| formula | symmetry | system | theory | remark | result |
|---|---|---|---|---|---|
| ordered Ba$_{0.5}$Sr$_{2.5}$MgAg$_2$ | I4/mmm, No. 139 | - | r2SCAN | without LO-TO splitting | ω$_{max}$(Γ) 163 cm^-1 |
| Hf$_2$Ba$_3$O$_7$ | I4/mmm, No. 139 | (100) in-plane biaxial strain of +0.75% | PBEsol | without LO-TO splitting | ω$_{max}$(Γ) 655 cm^-1 |
| InPd$_3$ | Pm$\bar{3}$m, No. 221 | - | r2SCAN | - | elastic constant C$_{44}$ 69.43 GPa; Voigt-Reuss-Hill Poisson ratio ν$_{VRH}$ 0.377; longitudinal sound speed in the polycrystalline material 4.420 km s⁻¹; transverse elastic wave velocity in the polycrystal 1.963 km s⁻¹; Debye temperature Θ$_D$ from the average sound velocity 261.4 K |
| TlIn$_2$RbSe$_4$ | P$\bar{6}$m2, No. 187 | (10$\bar{1}$0) in-plane biaxial strain of +1% | PBEsol | - | average volume per atom 27 Å^3/atom |
| FeTa$_5$ | P4/mmm, No. 123 | (100) in-plane biaxial strain of -1.2% | PBEsol | without LO-TO splitting | ω$_{max}$(Γ) 233 cm^-1 |
| CSi3 | Cm | - | HSE06 | - | average volume per atom 14 Å^3/atom |
| Lu$_2$LaF$_3$At$_6$ | Cm, No. 8 | - | rVV10 | doubtful | CBM effective mass 0.55 mₑ |
| Y$_2$EuO$_4$I | P4/mmm, No. 123 | - | PBEsol | - | density ρ 6.066 g/cm³; average nearest-neighbor distance ⟨d$_{NN}$⟩ 2.371 Å; unit cell dimension a 3.938 Å; lattice parameter c 9.193 Å; average Y-site bond length (4 nearest neighbors) 2.155 Å |
| Bi$_2$N | R$\bar{3}$m, No. 166 | - | rVV10 | - | D(E) averaged from about 0.2 eV below to about 0.2 eV above E$_F$ 0.530 states/eV per atom; isotropic shear modulus μ (Hill approximation) 17.17 GPa; isotropic Young's modulus in the Voigt–Reuss–Hill (VRH) scheme 47.02 GPa; elastic constant C$_{11}$ 99.59 GPa; elastic constant C$_{12}$ 47.51 GPa; elastic constant C$_{13}$ 42.85 GPa |
| ZnBeGe$_2$Sb$_4$ | I$\bar{4}$, No. 82 | - | r2SCAN | doubtful | CBM effective mass 0.18 mₑ |
| InPd | Pm$\bar{3}$m, No. 221 | +1.6% uniaxial deformation along [110] | WC | - | D(E) averaged from about 0.2 eV below to about 0.2 eV above E$_F$ 0.368 states/eV per atom; average v$_F$ 9.576 10⁵ m/s |
| Mg$_2$BaS$_3$ | Immm, No. 71 | - | HSEsol | - | theoretical bandgap energy 2.8 eV |